DFT results

When TaSi2 (Fddd) is calculated with r²SCAN, the current spin polarization (I_maj − I_min)/(I_maj + I_min) is 0.00 %, the lowest plasma frequency ω_p along any direction is 3.18 eV, the largest plasma energy ħω_p along any direction is 4.75 eV, the ρλ is 20.9 10⁻¹⁶ Ω m², the resistivity times electron mean free path along the axis where the product is smallest is 16.1 10⁻¹⁶ Ω m² and the highest ρλ among the transport axes is 29.1 10⁻¹⁶ Ω m².
We ran r2SCAN+rVV10 on Bi₂Mg₂Na (No. 12) and found that its current spin polarization (I_maj − I_min)/(I_maj + I_min) is 0.00 %, its rms electron velocity at the Fermi level is 12.18 10⁵ m/s, its lowest plasma frequency ω_p along any direction is 0.49 eV, its ρλ is 35.7 10⁻¹⁶ Ω m², its resistivity times electron mean free path along the axis where the product is smallest is 12.2 10⁻¹⁶ Ω m² and its Drude plasma frequency for E ∥ a is 0.86 eV.